We ran r²SCAN on orthorhombic Ru2Si3 and found that its strongest infrared line is 433 cm-1, its strongest infrared line's intensity is 1693 km/mol, its total infrared intensity is 7429 km/mol and its highest polar longitudinal frequency is 515 cm-1.
When CaMn4O6 (P21) is calculated with r²SCAN+U and HSE06, the strongest infrared line is 485 cm-1, the strongest infrared line's intensity is 1619 km/mol, the total infrared intensity is 8353 km/mol and the highest polar longitudinal frequency is 715 cm-1.
We ran r²SCAN+rVV10 and r²SCAN on rhombohedral Cu3TaTe3S (R3m) and found that its strongest infrared line is 398 cm-1, its strongest infrared line's intensity is 141 km/mol, its total infrared intensity is 223 km/mol and its highest polar longitudinal frequency is 403 cm-1.
We ran r²SCAN on monoclinic Ta2O5 (C2/m) and found that its strongest infrared line is 595 cm-1, its strongest infrared line's intensity is 3935 km/mol, its total infrared intensity is 14801 km/mol and its highest polar longitudinal frequency is 1008 cm-1.
When CoSnTeO6 (P-31c) is calculated with r²SCAN+U and HSE06, the strongest infrared line is 540 cm-1, the strongest infrared line's intensity is 2149 km/mol, the total infrared intensity is 5619 km/mol and the highest polar longitudinal frequency is 718 cm-1.
We ran r²SCAN+rVV10 and r²SCAN on hexagonal LiAl2(OH)6Cl (P63/mcm) and found that its strongest infrared line is 3642 cm-1, its strongest infrared line's intensity is 3955 km/mol, its total infrared intensity is 11505 km/mol and its highest polar longitudinal frequency is 3713 cm-1.
We ran r²SCAN+U and HSE06 on monoclinic Ba2Mn(OH)6 (P21/c) and found that its strongest infrared line is 3715 cm-1, its strongest infrared line's intensity is 610 km/mol, its total infrared intensity is 6567 km/mol and its highest polar longitudinal frequency is 3724 cm-1.
We ran r²SCAN+U and HSE06 on rutile FeF2 and found that its strongest infrared line is 415 cm-1, its strongest infrared line's intensity is 356 km/mol, its total infrared intensity is 724 km/mol and its highest polar longitudinal frequency is 540 cm-1.
We ran r²SCAN and HSE06 on KNaEuNbO5 (P4/nmm) and found that its strongest infrared line is 348 cm-1, its strongest infrared line's intensity is 1740 km/mol, its total infrared intensity is 6056 km/mol and its highest polar longitudinal frequency is 849 cm-1.
When Ruddlesden–Popper Sr4Ti3O10 is calculated with r²SCAN, the strongest infrared line is 51 cm-1, the strongest infrared line's intensity is 10158 km/mol, the total infrared intensity is 30090 km/mol and the highest polar longitudinal frequency is 750 cm-1.
We ran r²SCAN on orthorhombic ZnSnAsP (I212121) and found that its strongest infrared line is 315 cm-1, its strongest infrared line's intensity is 205 km/mol, its total infrared intensity is 959 km/mol and its highest polar longitudinal frequency is 335 cm-1.
When orthorhombic Rb2PdTe2 (Immm) is calculated with r²SCAN+rVV10 and r²SCAN, the strongest infrared line is 196 cm-1, the strongest infrared line's intensity is 92.3 km/mol, the total infrared intensity is 241 km/mol and the highest polar longitudinal frequency is 202 cm-1.